According to r2SCAN, tantalum [No. 229] (under uniaxial tension along [111], all other stress components relaxed) (remark: the structure may change to another form before the highest stress; past the first instability in r2SCAN) has a stored elastic energy at 22.5% elongation of 315.3 meV/atom, a stored elastic energy at 25% elongation of 376.2 meV/atom, a stored elastic energy at 27.5% elongation of 440.9 meV/atom, a stored elastic energy at 30% elongation of 508.9 meV/atom, a stored elastic energy at 32.5% elongation of 578.8 meV/atom and a stored elastic energy at 35% elongation of 649.8 meV/atom.
According to rev-vdW-DF2, CH3 adsorbed on Al/Rh-terminated RhAl(110) precovered with 7.9 CH3 per nm² (1.01 nm² of surface per periodic cell) has a net atoms-in-molecules (AIM) charge of the adsorbate of -0.35 e, an adsorption-induced work function shift Δφ of -0.35 eV and a highest harmonic vibrational frequency of the adsorbate of 3049 cm-1.